With DFT-r2SCAN, we obtain for an O atom (bonded to 1 In, 1 Ga and 2 Zn; 3.26 Å from the defect) at an O vacancy (charge +2; the missing O was bonded to 3 In and 1 Zn; nearest metals In at 2.4 Å, Zn at 2.5 Å, In at 2.6 Å, In at 2.6 Å and In at 3.4 Å) in amorphous InGaZnO_x (In/Ga/Zn molar ratio 2/1/1) (remark: not checked against measurements; a learned potential made the glass; without the cell's charged background, about 0.2 eV higher per unit of positive charge; with the core hole its sign may differ) an initial-state O 1s binding-energy shift (relative to its element's mean in the defect-free film) of 0.45 eV and an initial-state O 1s binding-energy shift (relative to the same atom without the defect) of 0.10 eV.
With B2GP-PLYP-D3(BJ)//ωB97X-D3(BJ), we obtain for dissociative electron attachment to gas-phase CrO2Cl yielding Cl⁻ and CrO2 (remark: not checked against measurements; the double hybrid and the other functionals disagree; spin-contaminated) a thermochemical threshold energy at 0 K of -1.43 eV.
With LAK on r2SCAN geometries, we obtain for an H atom (neighbours Ga at 1.55 Å (which has 3 O); nearest O at 2.81 and 2.82 Å) at an O vacancy holding two H (charge +1; as two H on metals; the missing O was bonded to 1 In and 2 Ga; nearest metals Ga at 1.8 Å, In at 2.4 Å, In at 3.1 Å, Ga at 3.3 Å and Ga at 3.4 Å) in amorphous In-Ga mixed oxide with a molar In-to-Ga ratio of 1:2 (remark: a learned potential made the glass; this form is never the stable one in HSE06) a net s spin on the atom (in its PAW sphere) of 0.006 electrons.
With PBE0-D3(BJ)/SMD//B3LYP-D4 with 12 explicit outer waters, we obtain for the aqueous half-reaction [Cu(C3H4N2)(H2O)5]²⁺ + e⁻ ⇌ [Cu(C3H4N2)(H2O)3]⁺ + 2 H2O (ligand, in any protonation state: pyrazole) (remark: the method's mean absolute error on like measurements is 0.19 V) a standard reduction potential vs SHE of 0.58 V.
With DFT-r2SCAN, we obtain for a freestanding 1.91 nm (111) film of Au (Fm-3m, cubic) ([10-1] transport, 8 ML slab, 300 K) (remark: not checked against measurements) a ballistic conductance per width of 22.1 G₀/nm, a ballistic conductance per cross-sectional area of 0.898 ×10¹⁵ S/m², a ratio to the bulk's ballistic conductance per area of 0.995 and a ratio to the bulk's conductivity (at the same constant relaxation time) of 0.964.
Calculations on C14 HfAl2 (P63/mmc) with rev-vdW-DF2 yield a formation energy of -0.44 eV per atom.
With vdW-DF2, we obtain for SiCl4 adsorbed on the clean Ni(111) surface (1.20 intact molecules per nm²) (remark: the same calculation in r2SCAN+rVV10 missed its lab check; at best metastable, as a reacted form is lower in r2SCAN+rVV10) an adsorption energy (negative if bound) of -0.39 eV.
Calculations on SiH2OC(CH3)(CHC(CH3)(O)) adsorbed on Co/Si-terminated CoSi(100) with rev-vdW-DF2 yield a longest C-C bond length within the adsorbate of 1.52 Å, a C-O bond length within the adsorbate of 1.43 Å, a O-Si bond length within the adsorbate of 1.67 Å and a longest Si-H bond length within the adsorbate of 1.81 Å.
With r2SCAN+rVV10, we obtain for a freestanding (100)-oriented monoclinic HfO2 (P21/c) thin film with a thickness of 6 cation layers (O → 2 F substitution, 2 per 27 Å² on each side) (remark: not checked against measurements) a mean cation Bader charge in cation layer 1 (counted from the surface, mean of both faces) of 2.75 e, a mean cation Bader charge in cation layer 2 (counted from the surface, mean of both faces) of 2.67 e and a mean cation Bader charge in cation layer 3 (counted from the surface, mean of both faces) of 2.66 e.
Calculations on the ligand transfer F* + TiCl4 → Cl* + TiFCl3, which hands Cl to a top Ga atom (originally bonded to 3 F and 2 O; already with 1 Cl in place of as many F) on fluorinated β-phase Ga2O3(010) with 11.6 F per square nanometre (A = 1.37 nm² per surface cell) with transition-state theory on HSE06-D3(BJ)//r2SCAN+rVV10 (remark: r2SCAN+rVV10 missed its lab check on barriers; a higher saddle may lie on the way; a lower path may exist; the surface is metastable, as it has a lower form) yield a log10 of the rate of crossing the barrier in s⁻¹ (from the gas at 1 Torr, per free site, 250 °C) of 3.9, a log10 of the rate of crossing the barrier in s⁻¹ (from the gas at 1 Torr, per free site, 350 °C) of 3.2, a log10 of the rate constant of crossing the barrier in s⁻¹ (from the adsorbed state, 150 °C) of 2.6, a log10 of the rate constant of crossing the barrier in s⁻¹ (from the adsorbed state, 250 °C) of 4.4 and a log10 of the rate constant of crossing the barrier in s⁻¹ (from the adsorbed state, 350 °C) of 5.5.
Calculations on a MgO/CaO superlattice (rock salt, (001) orientation) (2 cation planes alternating with 2, at zero stress, P4/nmm space group, pseudo-cubic axes ordered a ≤ b) with DFT-PBEsol (remark: the same calculation in PBEsol on the r2SCAN+rVV10 structure missed its lab check) yield an optical permittivity along a of 3.69, an optical permittivity along b of 3.69 and an optical permittivity along c of 3.58.
With RPBE, we obtain for Mg2Rh (I4/mmm, tetragonal) (remark: not checked against measurements) a ballistic conductance per area (across the (001) plane) of 0.617 ×10¹⁵ S/m², a ballistic conductance per area (across the (100) plane) of 0.550 ×10¹⁵ S/m², a ballistic conductance per area (across the (110) plane) of 0.486 ×10¹⁵ S/m², a ballistic conductance per area (across the (101) plane) of 0.540 ×10¹⁵ S/m², a ballistic conductance per area (across the (111) plane) of 0.505 ×10¹⁵ S/m² and a ballistic conductance per area (mean over all planes) of 0.555 ×10¹⁵ S/m².
With PBEsol (partly with r2SCAN force constants) + T-matrix and Boltzmann transport, we obtain for a P(Ga) center in zinc-blende GaSb (F-43m, cubic) (neutral charge state) (remark: the same calculation in r2SCAN missed its lab check; rough, as its electronic state depends on the k-points; the host's gap nearly or wholly closes in this functional; the force constants are rough) a lattice thermal conductivity at 300 K (1e17 defects/cm³) of 29.6 W/(m K), a lattice thermal conductivity at 300 K (1e18 defects/cm³) of 27.4 W/(m K), a lattice thermal conductivity at 300 K (1e19 defects/cm³) of 20.2 W/(m K), a lattice thermal conductivity at 300 K (1e20 defects/cm³) of 11.1 W/(m K) and a lattice thermal conductivity at 300 K (1e21 defects/cm³) of 4.16 W/(m K).
With HSE06 (partly with r2SCAN force constants) + T-matrix and Boltzmann transport, we obtain for interstitial Cu in alpha-Al2O3 (R-3c) (charge +1, no free-carrier scattering, 1e20 defects/cm³, averaged over directions) (remark: the same calculation in r2SCAN missed its lab check on dopants that give free carriers; the defect's scattering is probably a little low) a lattice thermal conductivity at 300 K (with only the defect's force-constant change, as if it had no mass) of 29.7 W/(m K).
Calculations on dissociative electron attachment to gas-phase CF3SH yielding F⁻ and CF2SH (parent molecule: trifluoromethanethiol) with ωB97M-V//ωB97X-D3(BJ) (remark: not checked against measurements) yield a thermochemical threshold energy at 0 K of 1.89 eV.
Calculations on the gas-phase reaction Ta(OEt)5 → TaH(OEt)4 + MeCHO with r2SCAN-D4//PBE0-D3(BJ) (remark: not checked against measurements) yield a reaction enthalpy at 298 K of 198.4 kJ/mol.
With DFT-r2SCAN, we obtain for an O atom (bonded to 4 Zn; 3.03 Å from the defect) at interstitial H (charge -1; as H on metal; nearest metals Ga at 1.6 Å, Ga at 2.4 Å, Zn at 2.4 Å, Zn at 2.9 Å and In at 3.2 Å) in amorphous In-Ga-Zn oxide (In:Ga:Zn = 5:1:6) (remark: such values missed their lab check; a learned potential made the glass; usually not the lowest form at this charge) a quadrupole coupling C_Q of ¹⁷O of 4.70 MHz and a field-gradient asymmetry η of 0.46.
Calculations on SiH2F(ads) → SiHF(ads) + H(ads) on Si-terminated PtSi(011) (axes b < a < c) with r2SCAN+rVV10//rev-vdW-DF2 (remark: the same calculation in rev-vdW-DF2 missed its lab check) yield an activation barrier from the adsorbed reactant of 0.50 eV.
With DFT-HSE06, we obtain for substitutional Cl at the O site in a-InGaZnO with In:Ga:Zn = 10:1:1 (averaged over sites, E_F = CBM, ½Cl2 and ½O2 references) (remark: a learned potential made the glass; not checked against measurements; some sites trap no further electrons) a formation energy (charge +1) of 1.38 eV.
With rev-vdW-DF2, we obtain for the band of the Si-Si stretch of SiH3 bonded to Si (one mode per cell) at the reacting site after the step Si2H6(g) → Si2H5* + H* (at the two atoms of one dimer (bare Si and bare C)) on clean Si(001)-2×1 (2.4 nm² cell) (remark: the product may have lower forms) a mean length of the stretching bonds of 2.358 Å.
With ωB97M-V/C-PCM//B3LYP-D4, we obtain for the cleavage of the Si–O bond in Si(OH)3-OH by aqueous HF (3 extra explicit H2O, [etchant] = 1 M, associative pathway) (remark: this method missed its lab check; in ωB97M-V/SMD it lies below a neighboring minimum, so is no barrier from that side) a Gibbs energy of the second transition state relative to the separated reactants (H transfer, 25 °C) of 31.8 kJ/mol.
With ωB97M-V/SMD//B3LYP-D4 with 12 explicit outer waters plus a DLPNO-CCSD(T) correction found without them, we obtain for the aqueous equilibrium [In(H2O)6]³⁺ + C2O4²⁻ ⇌ [In(C2O4)(H2O)4]⁺ + 2 H2O (ligand, in any protonation state: oxalate) (remark: the same calculation in ωB97M-V/SMD missed its lab check; the method's mean absolute error on like measurements is 2.3 log units) a log10 of the binding constant at 25 °C of 13.5.
Calculations on a V(Al) center in AuAl2 (Fm-3m, cubic) with r2SCAN + defect scattering theory (remark: not checked against measurements; spin-orbit coupling would change it) yield a residual resistivity in the dilute limit of 10.4 μΩ cm per at.%.
With r2SCAN+rVV10, we obtain for the reaction HfCp2Cl2 → Hf(C5H5)2Cl* + Cl* (HfCp2Cl2 = dichlorobis(cyclopentadienyl)hafnium) at a full inhibitor layer of aniline (bound by aniline → C6H6N* + ½ H2; 2.0 per nm²), less one molecule per cell, on bare W(110) (1.48 nm² cell) (remark: not checked against measurements) a transition-state energy (relative to the separated reactants) of -1.47 eV, an activation barrier (from the adsorbed state) of 0.25 eV and a reaction energy (from the separated reactants to the adsorbed products) of -2.01 eV.